Relaxed structures from a DFT study of these cases:
- C on O's site with added H near the interface of amorphous SiO2 on amorphous InGaZnO4
- C on O's site near the interface of amorphous SiO2 on amorphous InGaZnO4

They can include metastable forms and reference structures, such as a clean host or a free molecule. Learned potentials proposed many of the starting structures, and made any amorphous part.

A periodic cell (CGa20HIn20O149Si35Zn20, charge +4, net moment 1 μB), relaxed in r2SCAN:
246
Lattice="11 0 0 0 11 0 0 0 26.3236" pbc="T T T"
O 6.865 4.542 0.058
Si 9.287 10.109 0.133
O 7.592 9.989 0.227
O 6.663 1.908 0.404
O 4.532 10.314 0.384
Zn 8.788 2.138 0.549
Zn 0.496 5.796 0.461
O 1.538 7.481 0.532
O 9.733 0.545 0.629
O 4.599 3.791 0.584
Ga 6.213 0.172 0.669
O 2.063 2.562 0.704
O 1.837 10.402 0.806
In 5.407 5.822 0.91
O 9.621 5.98 1.094
O 6.74 7.433 1.195
O 9.972 9.019 1.167
Ga 0.82 8.804 1.802
Zn 2.985 3.928 1.901
In 8.714 7.533 2.03
In 1.696 1.08 2.098
O 9.044 3.299 2.098
O 1.096 4.854 2.189
Zn 4.462 9.532 2.385
O 6.036 10.981 2.488
O 4.297 5.501 2.678
Ga 10.639 3.811 2.777
O 2.496 8.538 2.8
O 3.374 0.029 3.174
O 5.984 3.035 3.181
O 10.808 7.639 3.21
O 0.552 10.336 3.233
O 0.425 2.215 3.328
O 3.106 2.631 3.409
Zn 7.831 2.692 3.381
Zn 3.537 7.077 3.563
Zn 7.428 10.441 3.71
In 4.889 1.374 3.76
Ga 5.568 4.702 3.795
Zn 0.785 6.078 3.791
O 8.168 8.679 3.773
O 7.031 5.859 3.949
O 4.959 8.383 3.985
Ga 2.182 9.934 4.066
O 8.469 1.012 4.25
O 10.259 4.787 4.413
In 10.603 0.764 4.55
Zn 6.653 7.652 4.632
O 2.389 6.238 4.935
In 9.999 8.488 4.949
Ga 2.495 2.278 5.12
O 5.934 10.833 5.089
O 1.691 0.604 5.358
O 7.353 3.435 5.515
O 4.806 4.723 5.472
In 8.373 5.287 5.459
O 2.57 9.073 5.645
O 4.239 1.958 5.817
Zn 4.78 9.248 5.779
H 6.143 0.267 5.925
Zn 10.937 3.963 6.098
O 10.267 2.142 6.171
O 1.867 3.675 6.193
O 0.209 7.193 6.189
O 8.629 7.303 6.197
In 8.188 1.658 6.277
Ga 3.167 5.019 6.252
Ga 1.979 7.507 6.431
C 9.901 10.289 6.389
Ga 5.7 3.584 6.663
O 6.146 8.019 6.664
O 8.579 10.362 6.734
In 2.039 10.517 7.19
O 6.273 1.771 7.327
O 9.519 4.9 7.262
O 3.194 6.484 7.417
O 4.234 10.249 7.378
O 10.745 10.693 7.417
Ga 4.476 1.099 7.547
Ga 7.775 8.607 7.506
Ga 10.119 6.695 7.625
O 6.599 4.991 7.654
O 4.056 3.874 7.898
Zn 5.364 6.689 7.963
O 2.652 1.293 8.097
Zn 10.503 1.824 8.112
O 1.595 8.712 8.195
O 8.594 2.276 8.312
Ga 2.489 3.037 8.598
Ga 7.998 4.11 8.582
O 9.328 8.126 8.563
O 0.647 3.224 8.837
O 0.51 6.189 8.843
Zn 10.866 9.255 8.927
O 6.992 9.326 9.072
Ga 6.939 1.459 9.22
O 5.161 0.815 9.377
O 4.5 7.661 9.448
In 4.896 9.658 9.391
In 2.385 7.162 9.499
Ga 10.854 4.686 9.689
O 6.722 3.243 9.829
Zn 4.991 4.255 9.798
O 9.011 4.913 9.894
O 3.297 3.042 10.313
O 10.455 10.307 10.508
O 7.84 0.624 10.6
O 3.435 5.652 10.59
O 6.229 5.888 10.564
O 3.252 10.263 10.572
In 8.358 9.521 10.669
In 3.745 1.181 11.088
Ga 7.934 5.714 11.244
O 9.77 2.521 11.331
O 1.541 8.081 11.315
Zn 1.475 10.09 11.322
O 0.577 4.908 11.363
Ga 4.801 6.631 11.437
Zn 2.439 4.28 11.545
O 8.985 7.183 11.596
Ga 10.524 0.9 11.659
O 1.352 1.096 11.836
In 7.69 2.477 11.767
O 5.651 1.905 12.092
O 4.707 8.269 12.296
In 0.179 6.809 12.357
Zn 10.499 3.812 12.627
O 7.625 4.436 12.561
O 7.517 9.374 12.564
O 4.571 5.477 13.113
O 9.94 10.844 13.129
O 3.646 0.917 13.232
In 2.819 8.479 13.293
O 2.481 3.902 13.444
Zn 8.517 7.854 13.419
O 2.143 6.528 13.517
Zn 7.962 0.009 13.627
Si 5.197 1.327 13.58
O 10.191 5.451 13.641
Ga 5.8 9.065 13.634
O 1.375 9.954 13.635
O 10.392 8.259 13.664
O 8.26 1.907 13.875
O 6.007 10.933 13.862
In 1.882 1.82 13.958
O 10.856 2.492 14.001
Si 3.146 5.31 13.981
Si 10.808 9.771 14.044
In 6.141 4.262 14.058
O 6.889 7.793 14.494
O 5.392 2.49 14.639
O 4.187 9.012 14.772
Si 9.468 2.411 14.881
Si 9.809 5.345 15.227
O 9.067 3.904 15.377
O 3.496 5.439 15.531
O 6.403 5.395 15.641
O 8.784 6.551 15.608
O 10.313 10.003 15.56
Si 7.162 6.771 15.778
O 2.228 1.917 15.91
O 9.718 1.461 16.142
O 0.151 5.429 16.097
Si 4.103 9.605 16.321
O 5.4 10.534 16.436
O 2.748 10.429 16.573
O 7.917 10.666 16.562
Si 9.515 10.931 16.638
O 4.509 3.616 17.062
Si 3.689 4.989 17.093
O 6.712 7.473 17.146
Si 2.515 0.958 17.155
Si 6.565 0.088 17.394
O 4.239 8.402 17.358
O 6.38 1.691 17.53
Si 0.648 5.377 17.641
O 2.185 4.863 17.691
O 3.826 1.343 18.04
Si 5.017 2.438 18.029
O 4.588 5.992 17.998
Si 5.337 7.416 18.027
O 10.057 10.665 18.113
O 1.282 1.001 18.181
O 0.561 6.886 18.235
O 10.648 4.409 18.463
O 6.511 10.415 18.861
Si 10.966 0.666 19.023
O 10.054 1.974 19.279
O 5.33 3.063 19.488
O 5.808 7.947 19.488
O 2.547 7.962 19.637
Si 1.064 7.307 19.71
Si 10.36 3.478 19.757
Si 5.849 9.502 20.02
O 4.289 9.838 20.316
O 3.121 4.142 20.446
O 0.091 8.375 20.441
O 0.358 10.991 20.418
O 9.11 4.044 20.641
O 1.143 5.965 20.599
O 0.674 3.415 20.698
Si 4.681 3.865 20.714
Si 3.272 8.716 20.881
O 5.356 5.327 20.956
Si 1.72 4.556 21.11
Si 0.574 9.673 21.303
O 6.615 9.709 21.419
O 2.123 9.462 21.735
O 4.005 7.581 21.792
O 4.85 2.999 22.07
Si 5.019 6.377 22.137
Si 8.775 3.948 22.215
O 7.463 3.058 22.502
O 6.425 7.016 22.589
O 1.886 4.713 22.713
O 10.758 9.851 22.671
O 6.003 0.857 22.929
O 8.536 5.416 22.913
O 8.869 8.071 22.902
Si 6.671 10.39 22.895
Si 6.045 2.456 22.999
O 10.094 3.388 22.974
Si 7.879 6.856 23.226
O 8.256 10.627 23.186
O 4.37 5.523 23.389
Si 9.399 9.522 23.421
Si 2.912 5.018 23.901
O 5.98 9.507 24.061
O 5.74 2.94 24.528
Si 10.512 3.409 24.529
O 0.672 2.314 24.8
O 2.944 3.64 24.779
O 2.378 6.274 24.816
O 7.673 6.858 24.865
O 9.702 9.522 25.016
O 2.797 9.068 25.122
O 2.916 0.886 25.206
O 10.857 4.896 25.153
O 9.083 3.151 25.307
Si 2.176 2.354 25.403
In 6.332 8.351 25.647
In 8.719 5.231 25.732
Si 2.76 7.55 25.734
Si 3.007 10.444 25.965
Si 5.901 3.238 26.091
O 4.322 7.328 26.254

A periodic cell (CGa20HIn20O149Si35Zn20, charge +3), relaxed in r2SCAN:
246
Lattice="11 0 0 0 11 0 0 0 26.3236" pbc="T T T"
Si 9.38 10.055 0.11
O 4.687 10.207 0.197
O 6.709 1.814 0.317
O 7.715 9.99 0.255
O 9.912 0.535 0.549
Zn 8.745 2.117 0.52
O 4.591 3.629 0.533
Zn 0.514 5.646 0.455
O 1.598 7.364 0.517
O 1.955 2.394 0.609
Ga 6.262 0.096 0.68
O 1.992 10.335 0.747
In 5.383 5.705 0.868
O 9.606 5.925 0.856
O 6.622 7.427 1.144
O 10.093 8.996 1.124
In 0.814 0.856 1.534
In 8.696 7.48 1.691
Zn 2.892 3.644 1.908
Ga 0.984 8.612 1.869
O 9.007 3.233 2.038
O 1.054 4.659 2.143
O 6.077 10.807 2.491
O 4.266 5.367 2.603
Zn 4.676 9.305 2.633
O 2.756 8.545 2.743
Ga 10.604 3.628 2.804
O 6.022 2.883 2.975
O 0.014 7.435 3.082
O 0.702 10.236 3.07
O 0.332 1.982 3.195
Zn 7.881 2.543 3.418
O 8.243 8.5 3.428
O 3.16 2.484 3.466
Zn 7.659 10.318 3.546
Zn 3.529 6.924 3.591
In 4.927 1.345 3.697
Ga 5.524 4.501 3.699
O 7.085 5.488 3.783
Zn 0.791 5.813 3.843
O 8.629 0.84 4.06
Ga 2.257 9.976 4.058
O 4.006 10.56 4.054
O 5.075 8.028 4.181
Zn 6.822 7.353 4.275
O 10.271 4.524 4.439
In 10.669 0.561 4.637
In 9.916 8.104 4.742
O 2.404 6.061 4.902
Ga 2.651 2.142 5.207
O 1.752 0.519 5.345
O 7.331 3.012 5.356
O 4.82 4.524 5.393
In 8.23 4.936 5.526
O 6.739 9.94 5.452
O 2.455 8.938 5.574
Zn 4.629 9.285 5.623
O 8.22 7.095 5.732
O 4.442 1.812 5.824
O 10.293 9.81 5.777
O 0.108 6.88 6.044
Zn 10.949 3.665 6.15
O 10.283 1.845 6.3
O 1.942 3.514 6.29
Ga 3.264 4.964 6.301
In 8.199 1.445 6.403
Ga 1.868 7.398 6.369
C 7.449 10.405 6.407
Ga 5.651 3.356 6.648
O 9.58 4.698 7.202
In 2.06 10.387 7.221
O 4.264 10.066 7.339
O 6.877 4.627 7.361
O 3.053 6.416 7.389
Ga 7.635 7.658 7.439
O 7.718 9.68 7.416
Ga 4.56 0.851 7.639
O 6.182 1.734 7.644
Ga 10.362 6.334 7.668
Zn 10.402 9.301 7.681
O 4.074 3.872 7.851
O 1.409 8.472 8.019
O 2.789 1.228 8.065
O 9.36 7.771 8.209
Zn 10.492 1.534 8.363
Ga 2.434 2.994 8.41
O 0.345 10.817 8.429
O 8.593 2.135 8.465
Ga 8.043 3.954 8.616
Zn 5.911 7.081 8.824
O 0.614 3.056 8.886
O 0.633 5.811 8.853
H 7.13 9.573 9.069
In 2.344 6.988 9.371
Ga 6.754 1.517 9.471
O 4.307 7.797 9.606
O 4.995 0.677 9.679
Zn 4.853 4.178 9.775
Ga 10.828 4.434 9.847
O 6.651 3.356 9.896
O 9.003 4.956 9.874
O 6.882 9.183 9.925
Zn 0.941 9.756 10.136
O 3.168 3.078 10.206
In 4.766 9.677 10.181
O 3.543 5.596 10.591
O 6.281 6.186 10.568
O 7.651 0.761 10.88
O 2.799 10.224 10.901
O 10.338 10.547 10.868
O 1.385 8.048 11.043
In 3.12 1.24 11.074
Ga 7.986 5.873 11.239
In 8.463 9.768 11.216
O 9.783 2.679 11.43
O 0.568 4.992 11.434
Ga 4.754 6.723 11.501
Zn 2.415 4.307 11.552
O 8.97 7.367 11.698
Ga 10.598 1.071 11.918
In 7.744 2.664 11.899
O 1.286 1.782 12.029
O 4.775 8.563 12.136
O 5.694 2.522 12.343
In 0.158 6.968 12.35
O 7.631 4.668 12.592
Zn 10.568 3.943 12.746
In 2.677 9.004 12.875
O 3.592 1.158 13.122
O 7.63 9.531 13.081
O 4.576 5.754 13.157
O 9.882 0.144 13.412
O 2.208 6.922 13.395
O 2.46 4.225 13.494
Si 5.108 1.579 13.565
O 5.913 0.169 13.695
O 10.194 5.625 13.682
Zn 8.542 7.873 13.653
O 10.437 8.492 13.655
Ga 5.765 9.23 13.673
O 1.347 10.307 13.777
In 6.006 4.258 13.959
Si 3.108 5.67 13.961
Zn 7.867 0.249 14.09
In 1.913 2.118 14.077
O 8.198 2.173 14.081
Si 10.813 9.989 14.148
O 10.838 2.725 14.193
O 6.575 7.695 14.402
O 4.054 9.235 14.588
O 5.128 2.582 14.802
Si 9.453 2.628 15.047
Si 9.76 5.551 15.243
O 3.41 5.707 15.538
O 8.64 6.74 15.459
O 9.1 4.118 15.579
O 6.401 5.29 15.619
Si 6.973 6.755 15.678
O 10.338 10.097 15.706
O 2.105 2.102 16.042
O 0.067 5.786 16.132
Si 4.019 9.72 16.164
O 9.706 1.615 16.271
O 5.382 10.579 16.316
O 7.881 10.834 16.418
O 2.721 10.583 16.534
Si 9.497 0.066 16.686
O 4.379 3.758 17.065
Si 3.577 5.137 17.06
O 6.599 7.473 17.063
Si 2.454 1.062 17.196
O 4.159 8.489 17.182
Si 6.502 0.201 17.281
O 6.299 1.796 17.413
Si 0.578 5.575 17.644
O 2.075 4.968 17.656
Si 5.223 7.524 17.928
Si 4.958 2.561 17.957
O 4.447 6.12 18.013
O 3.783 1.449 18.058
O 1.232 0.979 18.244
O 9.891 10.798 18.211
O 0.589 7.056 18.295
O 10.545 4.613 18.444
O 6.511 10.526 18.751
Si 10.882 0.77 19.074
O 10.017 2.125 19.265
O 5.377 3.157 19.409
O 5.73 8.079 19.369
O 2.627 8.121 19.65
Si 10.307 3.64 19.712
Si 1.16 7.436 19.743
Si 5.886 9.605 19.929
O 3.123 4.116 20.361
O 4.367 9.995 20.356
O 0.247 0.12 20.495
O 0.175 8.482 20.482
O 0.644 3.559 20.606
Si 4.692 3.913 20.642
O 1.294 6.087 20.616
O 9.085 4.196 20.652
O 5.291 5.405 20.895
Si 3.346 8.867 20.9
Si 1.759 4.611 21.043
O 6.737 9.715 21.295
Si 0.621 9.797 21.326
O 2.19 9.653 21.716
O 4.06 7.707 21.812
O 4.884 3.031 21.988
Si 5.009 6.43 22.108
Si 8.785 3.972 22.217
O 7.471 3.085 22.471
O 6.464 6.978 22.539
O 1.913 4.649 22.649
O 10.836 9.857 22.719
O 6.053 0.839 22.771
Si 6.746 10.381 22.785
Si 6.053 2.434 22.916
O 10.111 3.35 22.902
O 8.908 8.055 22.885
O 8.556 5.393 23.062
O 8.323 10.631 23.114
O 4.353 5.547 23.34
Si 7.881 6.881 23.256
Si 9.443 9.513 23.39
Si 2.907 4.987 23.851
O 6.078 9.475 23.942
O 5.72 2.829 24.46
Si 10.56 3.285 24.452
O 0.729 2.177 24.646
O 2.945 3.609 24.737
O 2.32 6.242 24.722
O 7.644 6.906 24.881
O 9.746 9.514 24.979
O 3.008 0.83 25.117
O 10.914 4.743 25.107
O 2.856 8.997 25.068
O 9.126 2.995 25.215
Si 2.215 2.273 25.316
In 8.711 5.114 25.529
In 6.175 8.351 25.599
Si 2.764 7.475 25.671
Si 3.124 10.389 25.892
Si 5.894 3.135 26.024
O 4.33 7.181 26.113
O 6.846 4.466 26.249

A periodic cell (CGa20HIn20O149Si35Zn20, charge +3), relaxed in r2SCAN:
246
Lattice="11 0 0 0 11 0 0 0 26.3236" pbc="T T T"
Si 9.342 10.079 0.138
O 7.671 10.038 0.284
O 6.664 1.848 0.376
Zn 0.509 5.702 0.434
O 4.609 10.246 0.368
O 9.867 0.55 0.632
Zn 8.711 2.139 0.559
O 4.563 3.684 0.592
O 1.606 7.386 0.564
Ga 6.215 0.128 0.746
O 1.921 2.407 0.671
O 1.855 10.293 0.771
In 5.417 5.761 0.911
O 9.613 5.945 0.923
O 6.707 7.438 1.148
O 10.044 9.007 1.145
In 0.795 0.865 1.614
Zn 2.861 3.713 1.903
In 8.725 7.466 1.87
Ga 0.937 8.665 1.893
O 9.044 3.26 2.072
O 1.066 4.745 2.143
O 6.146 10.948 2.596
O 4.33 5.538 2.657
Zn 4.614 9.49 2.679
Ga 10.639 3.705 2.817
O 2.642 8.566 2.841
O 6.073 3.05 3.022
O 10.882 7.516 3.123
O 0.377 2.064 3.244
O 0.602 10.275 3.193
O 3.59 0.001 3.303
Zn 7.799 10.456 3.443
Zn 7.893 2.675 3.462
O 8.199 8.635 3.535
In 4.879 1.523 3.624
O 3.233 2.863 3.592
Zn 3.589 7.062 3.618
Ga 5.562 4.66 3.748
O 7.097 5.717 3.824
Zn 0.807 5.944 3.794
Ga 2.261 10.049 4.088
O 8.606 0.965 4.183
O 5.07 8.316 4.258
O 10.291 4.662 4.424
Zn 6.782 7.526 4.557
In 10.721 0.67 4.71
In 9.881 8.269 4.835
O 2.382 6.224 4.905
Ga 2.672 2.248 5.226
O 1.813 0.6 5.397
O 7.368 3.265 5.433
O 4.867 4.669 5.44
In 8.308 5.155 5.5
O 2.576 9.063 5.657
O 4.477 1.821 5.794
O 8.299 7.228 5.884
O 10.231 9.976 5.926
Zn 0.016 3.873 6.142
O 0.087 7.065 6.12
O 1.967 3.642 6.246
Ga 3.226 5.061 6.229
Zn 4.64 8.707 6.171
O 10.396 2.046 6.275
In 8.298 1.679 6.368
Ga 1.842 7.528 6.405
O 7.399 9.736 6.523
Ga 5.687 3.51 6.706
C 8.16 10.622 6.958
O 5.868 7.474 7.055
O 9.571 4.824 7.208
In 2.141 10.554 7.29
O 3.029 6.503 7.386
O 4.302 10.109 7.494
Ga 4.671 0.929 7.615
O 6.289 1.836 7.58
O 6.791 4.807 7.591
Ga 10.19 6.529 7.674
Ga 7.462 8.127 7.679
O 4.124 4.113 7.833
Zn 10.535 9.425 7.832
H 8.627 10.404 7.954
O 2.934 1.408 8.085
O 1.444 8.619 8.079
Zn 10.66 1.75 8.319
O 9.254 8.005 8.278
O 8.736 2.236 8.432
Zn 5.262 6.138 8.372
O 0.46 0.02 8.461
Ga 2.658 3.168 8.552
Ga 8.067 3.982 8.655
O 0.808 3.262 8.902
O 0.49 6.074 8.871
O 6.992 9.033 9.319
Ga 6.905 1.405 9.405
In 2.288 7.054 9.431
O 4.37 7.568 9.54
O 5.15 0.632 9.586
In 4.924 9.523 9.696
Ga 10.863 4.597 9.783
O 9.021 4.983 9.881
O 6.868 3.189 9.957
Zn 1.038 9.779 10.182
O 3.396 3.058 10.336
O 6.116 5.755 10.549
O 2.962 10.114 10.635
Zn 5.186 3.867 10.65
O 3.268 5.668 10.698
O 7.759 0.581 10.787
O 10.303 10.331 10.764
In 8.381 9.468 10.863
In 3.217 1.102 10.978
Ga 7.891 5.767 11.226
O 1.411 8.069 11.152
O 9.817 2.541 11.381
O 0.53 4.954 11.441
Ga 4.69 6.684 11.366
Zn 2.359 4.228 11.569
O 8.823 7.296 11.608
Ga 10.588 0.891 11.763
O 1.315 1.555 11.892
In 7.811 2.502 11.883
O 4.812 8.471 12.045
O 5.684 2.462 12.177
In 0.265 6.879 12.445
O 7.664 4.535 12.586
Zn 10.488 3.865 12.685
In 2.77 8.901 12.81
O 7.602 9.461 12.814
O 3.624 1.111 13.055
O 4.606 5.628 13.093
O 9.954 0.057 13.342
O 2.252 6.832 13.434
Si 5.14 1.547 13.469
O 2.461 4.122 13.491
Zn 8.525 7.855 13.544
Ga 5.805 9.19 13.541
O 5.966 0.151 13.595
O 10.409 8.398 13.624
O 10.171 5.554 13.663
O 1.389 10.159 13.72
Zn 7.952 0.131 13.801
Si 3.156 5.554 13.935
In 1.884 1.99 13.973
O 8.228 2.053 14.021
In 6.099 4.283 14.018
O 10.852 2.667 14.136
Si 10.846 9.89 14.099
O 6.697 7.755 14.429
O 4.129 9.201 14.519
O 5.229 2.567 14.686
Si 9.473 2.533 14.996
Si 9.765 5.464 15.236
O 9.072 4.024 15.508
O 3.478 5.612 15.507
O 8.702 6.682 15.504
O 10.347 10.024 15.646
O 6.411 5.355 15.651
Si 7.054 6.793 15.711
O 2.181 2.02 15.931
O 0.091 5.631 16.116
Si 4.076 9.678 16.103
O 9.73 1.53 16.222
O 5.41 10.57 16.28
O 2.757 10.513 16.474
O 7.907 10.744 16.481
Si 9.515 10.981 16.654
O 4.442 3.706 17.05
Si 3.635 5.085 17.041
Si 2.494 1.001 17.116
O 6.667 7.496 17.1
O 4.208 8.443 17.121
Si 6.523 0.153 17.282
O 6.332 1.754 17.429
O 2.131 4.926 17.642
Si 0.613 5.479 17.634
Si 5.258 7.501 17.917
O 3.803 1.394 18.007
Si 4.98 2.503 17.962
O 4.502 6.083 17.983
O 1.264 0.958 18.157
O 9.968 10.717 18.166
O 0.571 6.967 18.277
O 10.607 4.509 18.458
O 6.453 10.496 18.764
Si 10.945 0.701 19.021
O 10.066 2.039 19.261
O 5.336 3.092 19.435
O 5.701 8.051 19.382
O 2.584 8.047 19.642
Si 10.337 3.548 19.73
Si 1.111 7.371 19.733
Si 5.829 9.581 19.942
O 0.345 0.05 20.434
O 3.112 4.128 20.402
O 4.299 9.94 20.356
O 0.127 8.425 20.467
O 9.085 4.089 20.641
O 1.224 6.035 20.631
O 0.648 3.493 20.669
Si 4.677 3.875 20.666
O 5.322 5.348 20.925
Si 3.305 8.786 20.897
Si 1.736 4.584 21.086
Si 0.601 9.732 21.31
O 6.655 9.718 21.326
O 4.036 7.633 21.799
O 2.149 9.528 21.75
O 4.848 3.004 22.024
Si 5.01 6.386 22.122
Si 8.766 3.942 22.213
O 7.439 3.079 22.506
O 6.446 6.98 22.554
O 1.898 4.66 22.694
O 10.785 9.871 22.684
O 6.008 0.839 22.844
Si 6.696 10.38 22.816
O 10.078 3.327 22.936
O 8.885 8.067 22.907
Si 6.022 2.436 22.963
O 8.559 5.396 22.985
O 8.278 10.636 23.112
Si 7.881 6.859 23.236
O 4.353 5.518 23.367
Si 9.41 9.534 23.393
Si 2.904 4.981 23.892
O 6.048 9.48 23.995
O 5.689 2.854 24.507
Si 10.524 3.304 24.485
O 0.689 2.196 24.71
O 2.919 3.601 24.785
O 2.345 6.236 24.789
O 7.654 6.866 24.865
O 9.709 9.578 24.99
O 10.878 4.777 25.115
O 2.863 9.011 25.132
O 2.959 0.826 25.209
O 9.096 3.03 25.265
Si 2.175 2.278 25.377
In 8.7 5.144 25.602
In 6.255 8.346 25.626
Si 2.786 7.485 25.725
Si 3.069 10.389 25.989
Si 5.857 3.17 26.071
O 4.359 7.218 26.155
O 6.831 4.482 26.298

A periodic cell (CGa20HIn20O149Si35Zn20, charge +3), relaxed in r2SCAN:
246
Lattice="11 0 0 0 11 0 0 0 26.3236" pbc="T T T"
O 6.858 4.556 0.065
Si 9.294 10.115 0.124
O 7.598 10.004 0.215
O 6.667 1.923 0.414
O 4.549 10.331 0.366
Zn 0.501 5.821 0.494
O 1.546 7.504 0.539
O 9.743 0.562 0.578
Zn 8.799 2.152 0.563
O 4.593 3.803 0.588
Ga 6.223 0.184 0.683
O 2.067 2.564 0.716
O 1.853 10.425 0.791
In 5.411 5.835 0.934
O 9.632 6.027 1.113
O 6.763 7.433 1.198
O 9.978 9.041 1.169
Ga 0.831 8.843 1.828
Zn 2.981 3.939 1.92
In 1.685 1.085 2.117
O 9.04 3.356 2.072
In 8.735 7.565 2.081
O 1.094 4.86 2.204
Zn 4.469 9.546 2.397
O 6.046 10.978 2.493
O 4.293 5.516 2.687
Ga 10.635 3.815 2.804
O 2.523 8.565 2.797
O 3.396 0.052 3.166
O 5.966 3.07 3.173
O 10.823 7.667 3.234
O 0.596 10.374 3.184
O 0.391 2.208 3.334
Zn 7.816 2.73 3.348
O 3.103 2.648 3.42
Zn 3.535 7.098 3.573
Zn 7.444 10.452 3.74
In 4.903 1.391 3.765
Ga 5.565 4.728 3.816
Zn 0.783 6.094 3.809
O 8.177 8.686 3.806
O 7.039 5.872 3.954
O 4.968 8.388 3.986
Ga 2.192 9.97 4.071
O 8.399 1.081 4.202
O 10.247 4.819 4.412
In 10.576 0.769 4.595
Zn 6.662 7.667 4.643
O 2.402 6.254 4.934
In 10.051 8.478 5.03
Ga 2.513 2.305 5.135
O 5.912 10.84 5.09
O 1.75 0.623 5.345
O 7.335 3.449 5.541
O 4.819 4.766 5.495
In 8.369 5.289 5.478
O 2.549 9.073 5.641
O 4.273 2.011 5.829
Zn 4.769 9.249 5.776
H 6.145 0.271 5.922
Zn 10.954 4.045 6.119
O 10.251 2.266 6.154
O 1.88 3.701 6.203
O 0.22 7.039 6.226
O 8.63 7.29 6.242
C 9.946 10.365 6.224
In 8.206 1.643 6.26
Ga 3.174 5.045 6.26
Ga 1.959 7.513 6.448
Ga 5.695 3.574 6.661
O 6.148 8.039 6.658
O 8.572 10.389 6.656
In 2.024 10.536 7.178
O 6.285 1.754 7.337
O 9.487 4.906 7.307
O 3.193 6.501 7.43
Ga 7.801 8.692 7.447
O 4.222 10.255 7.372
O 10.787 10.741 7.402
Ga 4.492 1.101 7.55
O 6.577 4.973 7.698
Ga 10.089 6.698 7.676
O 4.055 3.886 7.913
Zn 10.538 1.788 8.037
Zn 5.395 6.695 7.957
O 2.676 1.303 8.1
O 1.594 8.702 8.179
O 8.611 2.247 8.315
Ga 2.495 3.043 8.605
Ga 8.019 4.085 8.57
O 9.308 8.166 8.588
O 0.652 3.212 8.837
Zn 10.841 9.326 8.825
O 0.472 6.199 8.911
O 6.991 9.38 9.027
Ga 6.978 1.429 9.212
O 5.184 0.803 9.388
In 4.899 9.655 9.366
In 2.371 7.161 9.491
O 4.516 7.654 9.461
Ga 10.85 4.653 9.707
O 6.743 3.213 9.835
Zn 5.025 4.248 9.764
O 9.007 4.875 9.919
O 3.318 3.036 10.321
O 10.481 10.297 10.489
O 7.875 0.606 10.619
O 3.413 5.66 10.585
O 6.225 5.867 10.572
In 8.38 9.482 10.61
O 3.257 10.258 10.556
In 3.774 1.171 11.075
Ga 7.932 5.693 11.245
O 9.787 2.521 11.344
O 1.559 8.081 11.34
Zn 1.469 10.081 11.259
O 0.587 4.885 11.378
Ga 4.788 6.641 11.399
Zn 2.457 4.27 11.546
Ga 10.519 0.883 11.623
O 8.994 7.157 11.588
In 7.704 2.486 11.749
O 1.35 1.076 11.834
O 5.67 1.898 12.101
In 0.178 6.791 12.345
O 4.697 8.256 12.3
O 7.502 9.343 12.503
Zn 10.534 3.789 12.648
O 7.616 4.432 12.574
O 4.548 5.464 13.106
O 9.943 10.828 13.105
O 3.663 0.895 13.22
In 2.801 8.479 13.279
O 2.465 3.886 13.448
Zn 8.517 7.858 13.389
O 2.127 6.524 13.532
Zn 7.963 10.998 13.51
Si 5.21 1.31 13.579
O 10.191 5.436 13.644
Ga 5.797 9.052 13.619
O 10.394 8.25 13.651
O 1.374 9.961 13.68
In 1.877 1.771 13.932
O 8.258 1.884 13.859
O 6.023 10.913 13.854
O 10.857 2.469 14.026
In 6.11 4.25 14.039
Si 3.128 5.299 13.978
Si 10.801 9.763 14.038
O 6.909 7.809 14.495
O 5.396 2.469 14.647
O 4.179 9.006 14.764
Si 9.454 2.387 14.875
Si 9.797 5.32 15.223
O 9.051 3.881 15.372
O 3.481 5.427 15.531
O 10.274 9.988 15.546
O 6.382 5.403 15.611
O 8.78 6.527 15.618
Si 7.161 6.765 15.766
O 2.253 1.895 15.882
O 9.684 1.445 16.149
O 0.137 5.392 16.104
Si 4.095 9.596 16.311
O 5.383 10.538 16.434
O 2.739 10.41 16.586
O 7.901 10.638 16.604
Si 9.495 10.912 16.636
Si 2.515 0.95 17.139
O 4.506 3.612 17.063
Si 3.682 4.981 17.089
O 6.71 7.455 17.142
Si 6.546 0.082 17.4
O 4.24 8.394 17.351
O 6.372 1.686 17.536
Si 0.638 5.346 17.643
O 2.181 4.849 17.697
O 3.816 1.337 18.039
Si 5.007 2.431 18.029
O 4.579 5.985 17.997
Si 5.335 7.407 18.02
O 10.069 10.644 18.101
O 1.272 1.019 18.154
O 0.538 6.856 18.237
O 10.652 4.372 18.474
O 6.471 10.418 18.871
Si 10.975 0.646 19.008
O 10.056 1.942 19.299
O 5.315 3.052 19.491
O 5.799 7.94 19.484
O 2.525 7.937 19.634
Si 1.041 7.282 19.71
Si 10.363 3.447 19.771
Si 5.823 9.492 20.024
O 4.26 9.814 20.321
O 0.069 8.352 20.439
O 0.398 10.96 20.389
O 3.119 4.141 20.467
O 9.11 4.012 20.648
O 1.122 5.944 20.603
O 0.677 3.393 20.715
Si 4.679 3.853 20.724
Si 3.253 8.683 20.881
O 5.366 5.31 20.96
Si 1.713 4.545 21.128
Si 0.564 9.649 21.296
O 6.59 9.71 21.42
O 2.104 9.415 21.748
O 3.995 7.55 21.782
O 4.855 2.984 22.075
Si 5.02 6.361 22.14
Si 8.774 3.941 22.225
O 7.467 3.043 22.516
O 6.419 7.014 22.588
O 10.736 9.858 22.65
O 1.878 4.722 22.727
O 8.525 5.42 22.88
O 8.861 8.067 22.893
Si 6.659 10.38 22.902
O 5.994 0.849 22.954
Si 6.045 2.449 23.017
O 10.098 3.405 22.99
Si 7.873 6.85 23.226
O 8.245 10.621 23.18
O 4.37 5.509 23.389
Si 9.388 9.516 23.417
Si 2.907 5.028 23.915
O 5.981 9.479 24.055
O 5.739 2.946 24.539
Si 10.51 3.434 24.549
O 0.669 2.336 24.814
O 2.938 3.654 24.791
O 2.388 6.297 24.813
O 7.674 6.851 24.862
O 9.7 9.511 25.007
O 2.814 9.082 25.118
O 2.922 0.904 25.194
O 10.858 4.919 25.175
O 9.078 3.177 25.317
Si 2.175 2.364 25.418
Si 2.768 7.569 25.744
In 6.341 8.355 25.666
In 8.72 5.249 25.785
Si 3.021 10.463 25.961
Si 5.898 3.25 26.104
O 4.329 7.337 26.26
